* hexagonal Sc2AuAl3(10-10) surface (P63/mmc), thickness t = 4.6 Å: DFT-r2SCAN density of states within about 0.2 eV of the Fermi level 0.923 states/eV per atom
* BaAsF (Cmcm), (001) surface, 8.7 Å film: r2SCAN+SOC (remark: doubtful) density of states within about 0.2 eV of the Fermi level 0.277 states/eV per atom
* orthorhombic HfTi2N2(100) surface (Immm), thickness t = 7.7 Å: DFT-r2SCAN density of states within about 0.2 eV of the Fermi level 0.806 states/eV per atom
* WRu2Zn (P4/mmm), (110) surface, 4.3 Å film: DFT-PBEsol density of states within about 0.2 eV of the Fermi level 1.084 states/eV per atom
* orthorhombic TiMo(010) surface (Pmmn), thickness t = 7.9 Å: WC density of states within about 0.2 eV of the Fermi level 1.113 states/eV per atom
* Ag5Cu2 (C2/m), (100) surface, 14.2 Å film: DFT-PBEsol density of states within about 0.2 eV of the Fermi level 0.283 states/eV per atom
* rhombohedral Ni6ZnGa8(10-11) surface (R-3), thickness t = 11.1 Å: DFT-r2SCAN density of states within about 0.2 eV of the Fermi level 0.411 states/eV per atom
* tetragonal IrO2 (iridium(IV) oxide) (P42/mnm), (101) surface, thickness t = 10.3 Å: r2SCAN+D3(BJ) density of states within about 0.2 eV of the Fermi level 0.506 states/eV per atom
* tetragonal PtAg(110) surface (P4/nmm), thickness t = 3.9 Å: mBEEF (remark: doubtful) density of states within about 0.2 eV of the Fermi level 1.032 states/eV per atom
* CaMgAuIn, (110)-oriented film, roughly 12 angstroms thick, using the ordered phase's crystallographic axes, outermost indium atoms replaced by aluminum: DFT-PBEsol density of states within about 0.2 eV of the Fermi level 0.516 states/eV per atom
* Sc3Zr2Co2, (001) film, about 15 Å thick (on the ordered crystal's own axes): DFT-PBEsol density of states within about 0.2 eV of the Fermi level 1.321 states/eV per atom
* orthorhombic HfNb2B4(100) surface (Immm), thickness t = 7.9 Å: rMS-RPBEl density of states within about 0.2 eV of the Fermi level 0.273 states/eV per atom
* tetragonal SrIrCoSi2(100) surface (I-4m2), thickness t = 8.0 Å: DFT-PBEsol density of states within about 0.2 eV of the Fermi level 0.514 states/eV per atom
* Sc2SiS (R-3m), (11-20) surface, 5.5 Å film: DFT (LDA) density of states within about 0.2 eV of the Fermi level 0.964 states/eV per atom
* LaTa2Fe3 (P4/mmm), (110) surface, 8.6 Å film: AM05 density of states within about 0.2 eV of the Fermi level 1.324 states/eV per atom, spin polarisation near the Fermi level -44.02 %, largest spin moment on one atom 1.675 μB
* Fe3PtNi2 (Cmmm): DFT (LDA) density of states within about 0.2 eV of the Fermi level 0.656 states/eV per atom, spin polarisation near the Fermi level -35.61 %, largest spin moment on one atom 2.694 μB